First-principles data

bare bixbyite In₂O₃(111) slab, etch step ClF3(g) → ClF2 (on 1 In and 1 O) + F (on 2 In) (ClF3 breaking its Cl-F bond), A_cell = 1.78 nm² by r2SCAN+rVV10 -> highest occupied level of the slab relative to the vacuum level before reaction -6.52 eV, slab conduction band minimum (CBM) including surface states, relative to vacuum, before reaction -5.13 eV, difference in outward supercell dipole between the transition state and the starting surface (TS minus surface) -0.57 e Å
BN, recoiling N atom, hexagonal BN structure, bonded to 3 B, 192-atom cell at 0 K, at r2SCAN+rVV10's lattice, kicked along [0.16 -1 0.84 0.47], 60° from pointing at a bonded neighbour, on a line that passes 1.0 Å from the N atom 4.2 Å ahead, one trajectory after a recoil of 24.8 eV by PBEsol on r2SCAN geometries (remark: not checked against measurements) -> trajectory's peak potential energy above that of the defect-free crystal 18.24 eV
GaAlAs₂ (space group P-4m2) in which Zn replaces 6.25% of the Al atoms (6.8×10²⁰ cm⁻³), chemically ordered alloy, periodic neutral impurities, r2SCAN lattice of the undoped host by r2SCAN (remark: the same calculation in HSE06 missed its lab check) -> relative change in the optical effective mass due to spin-orbit coupling for the undoped host at the same hole density in the rigid-band approximation 23 %
Al₃GaP₄ (P-43m), sodium replacing aluminum (NaAl), ordered phase of the alloy by r2SCAN -> r_min(Na–P), charge state q = 0 2.63 Å, displacement of Na from the lattice site in charge state 0 0.21 Å, r_min(Na–P), charge state q = -1 2.60 Å, displacement of Na from the lattice site in charge state -1 0.21 Å
the reaction CoH(PF3)4* → CoH(PF3)3* + PF3* on Co(0001) by harmonic transition-state theory on RPBE//rev-vdW-DF2 (remark: it probably has a faster way to split; the saddle is mainly another motion than the bond's breaking; the reactant is unbound in this method, so this means little) -> 200 °C forward rate constant, log10(k/s⁻¹) 2.0, 300 °C forward rate constant, log10(k/s⁻¹) 3.7, 400 °C forward rate constant, log10(k/s⁻¹) 5.0
bilayer of GaSe-type Ga2SSe (S-Ga-Ga-Se from the bottom) with its upper layer shifted 7/12 of the cell's long diagonal from AbbA AbbA stacking, sites lettered from the bottom, anions in capitals, AbbA BccB is at 1/3 by r2SCAN+rVV10 (remark: not checked against measurements) -> relative energy with respect to AbbA BccB stacking 9.09 meV per unit cell, perpendicular distance between facing atomic planes of neighbouring layers 3.332 Å, electrostatic potential jump from the vacuum below to the vacuum above 434.8 mV
pristine β-Si₃N₄(10-10), Cl atom (bonded to H, and to Si of the surface) of intact adsorbed HCl, 0.76 nm⁻² coverage by r2SCAN ΔSCF on r2SCAN+rVV10 geometries (remark: its lab check passed, but had no case like this; at best metastable, as a reacted form is lower; less sure, as electrons probably drifted into a level that the hole pulls down) -> Cl 2p3/2 core-level binding energy (CLBE, from the surface's pre-adsorption vacuum level, aligned to one measured peak) 208.15 eV
CdTe (F-43m) with P on 3.12% of the Te sites (4.5×10²⁰ cm⁻³), periodic array of neutral dopants, at the undoped r2SCAN+rVV10 lattice, no spin-orbit coupling by HSE06 on r2SCAN geometries (remark: not checked against measurements) -> hole Fermi energy (Ev − EF) with the acceptors replaced by host atoms and their holes compensated by jellium 0.133 eV
4H-silicon carbide (P6₃mc), zinc replacing silicon (ZnSi), at a hexagonal (h) Si lattice site, total spin moment 1 μB in the -1 charge state and 0 μB in the -2 charge state by r2SCAN (remark: such values missed their lab check) -> lattice relaxation energy in charge state -1, starting from the relaxed structure of charge state -2 0.22 eV, Huang–Rhys factor in charge state -1, starting from the geometry of charge state -2 3.7, ħΩ (charge -1, -1/-2 configuration coordinate) 46 meV, lattice relaxation energy in charge state -2, starting from the relaxed structure of charge state -1 0.31 eV, Huang–Rhys factor in charge state -2, starting from the geometry of charge state -1 4.8, ħΩ (charge -2, -1/-2 configuration coordinate) 55 meV
S diffusion along the coincidence interface of Ru(0001) with Ti-terminated TiN(111), 16:13 lattice match, 13.9° rotation, strains of 0.3% and 0.3% in TiN by RPBE (remark: the same calculation in r2SCAN missed its lab check; an idealized interface) -> vacancy-mediated migration barrier of substitutional S on Ru sites along [2-1-10], as an S–vacancy pair 2.58 eV, vacancy-mediated migration barrier of substitutional S on Ru sites along [01-10], as an S–vacancy pair 2.58 eV, sulfur interstitial or interstitialcy migration barrier in the [2-1-10] direction 1.64 eV, sulfur interstitial or interstitialcy migration barrier in the [01-10] direction 1.64 eV
Ru (P63/mmc), randomly placed W atoms on Ru sites, 12.0 per 100 lattice sites by PBEsol -> D_calc 13.6 g cm⁻³, relative volume difference from the pristine crystal with the same number of sites (uncertain by 0.5 percentage points or more) 2.0 %
amorphous In-Zn oxide (In:Zn = 2:1), O atom (bonded to 3 In and 1 Zn; 2.90 Å from the defect) at an O vacancy (charge 0; the missing O was bonded to 3 In; nearest metals In at 1.9 Å, In at 2.0 Å, In at 2.5 Å, Zn at 3.0 Å and Zn at 3.1 Å) by HSE06 on r2SCAN geometries (remark: such values missed their lab check; a learned potential made the glass) -> NQCC C_Q for ¹⁷O 1.52 MHz
polar orthorhombic ZrO₂ (space group Pca2₁), (011) film, equibiaxial strain +1% (tensile positive) by r2SCAN+rVV10 -> average anion off-centering along the polar direction, relative to the fluorite sites 0.279 Å
the reaction CH3C(CH3)NCH* → CH3C(CH3)N* + CH* on Al-terminated NiAl(100) by r2SCAN+rVV10//rev-vdW-DF2 (remark: not checked against measurements) -> reaction energy for separately adsorbed reactants and products -1.07 eV
ZrSiO₄ (zirconium silicate) (I4₁/amd), tungsten replacing silicon (WSi) by r2SCAN (remark: the spin is unsure) -> local magnetic moment on the W atom in charge state +1, within its PAW sphere 0.73 μB, local magnetic moment on the W atom in charge state 0, within its PAW sphere 1.47 μB, local magnetic moment on the W atom in charge state -1, within its PAW sphere 2.17 μB, local magnetic moment on the W atom in charge state -3, within its PAW sphere 0.86 μB
clean Ta(110), surface Ta atom (bonded to H and 10 Ta, and to 2 C of the adsorbate; 0.1 Å above the adsorbate-free surface's top heavy atom) beside intact adsorbed acetylacetone (enol), 0.81 nm⁻² coverage by r2SCAN+rVV10 -> bond length d(Ta-H) 2.22 Å, minimum Ta–Ta bond length 2.82 Å, longest Ta–Ta bond length 3.51 Å, smallest r(Ta–C) to the adsorbed species 2.23 Å, maximum Ta–C bond distance to the adsorbate 2.55 Å
gas-phase dissociative electron attachment e⁻ + Mo(NtBu)(OH) → Mo(NtBu)⁻ + OH by CCSD(T)//ωB97X-D3(BJ) (remark: not checked against measurements; some of this molecule's thresholds have a large triples correction) -> thermodynamic threshold (T = 0 K) 4.25 eV
alpha-gallium nitride, magnesium–magnesium complex (MgGa–MgGa), charge -1, spin 1/2, about Cs symmetry, nucleus: Ga with 4 N at 1.92 to 1.97 Å, 4.53 Å from the atom with the most spin, mean of 2 alike by DD-PBE0 on HSE06 geometries (remark: the isotropic part lacks core polarization) -> Fermi contact term for ⁶⁹Ga -13.9 MHz, ⁶⁹Ga anisotropic hyperfine parameter b (A∥ = a + 2b) 1.38 MHz
Rh(CH₂CHCH₂)(CO)₂* dissociation into Rh(CO)₂* and CH₂CHCH₂* on Rh(211) with 7.5 preadsorbed CO per nm², slab cell with a surface area of 1.07 nm² by optB88-vdW//rev-vdW-DF2 (remark: the same calculation in rev-vdW-DF2 missed its lab check on clean surfaces' barriers; the layer rearranges into a higher form than its reference, and a lower one may exist) -> activation energy from the adsorbed reactant 0.75 eV, saddle-point energy with respect to the gaseous reactant -1.65 eV
clean Cu(111), surface Cu atom (bonded to 9 Cu, and to Al of the adsorbate; level with the adsorbate-free surface's top heavy atom; one of 3 alike) beside intact adsorbed Al2Cl6, 1.14 nm⁻² coverage by PBEsol ΔSCF on r2SCAN+rVV10 geometries (remark: its lab check passed, but had no case like this; partly dissociated, with a bond stretched by over 18%; at best metastable, as a reacted form is lower) -> Cu 2p3/2 core-level binding energy (CLBE, Fermi-level reference, aligned to one measured peak) 932.79 eV, Cu 2p3/2 chemical shift referenced to the substrate's own Cu 2p3/2 line -0.02 eV
HfZrO4 (Pc), Sr on Hf's site, net spin 1 μB at charge -1 and 0 μB at charge -2 by DD-r2SCAN (remark: one charge is never the lowest (negative U)) -> (−1/−2) charge transition level above the VBM 1.40 eV, (−1/−2) charge transition level below the CBM 4.93 eV
Mn on the Si site at the Σ3 (112)[1-10] symmetric tilt GB in CaF₂-type CoSi₂, 2.89 at/nm² of solute by r2SCAN + Landauer transport (remark: this method missed its lab check on pure metals' clean boundaries; what a magnetic solute adds depends strongly on the functional; may not be converged) -> RA_↑ 4.16 fΩ m², spin-down RA product 3.92 fΩ m²
monoclinic HfO2 (P21/c), S on O's site next to Sn on Hf's site, charge +1, spin 1/2, on the O site with 3 Hf at a mean 2.08 Å, about C1 symmetry, nucleus: Hf with 6 O at 2.06 to 2.18 Å and 1 S at 2.48 Å, 2.48 Å from the atom with the most spin by PBEsol on HSE06 geometries (remark: this charge is never the stable one) -> spin-up minus spin-down electron count in the atom's Voronoi cell 0.001 electrons
Ni/β-Mo₂N(001) (single adatom, clean surface) by RPBE (remark: the same calculation in r2SCAN+rVV10 missed its lab check on barriers) -> minimum activation energy for surface diffusion by hopping 0.886 eV, activation energy for surface diffusion by hopping, second-lowest-barrier direction 0.899 eV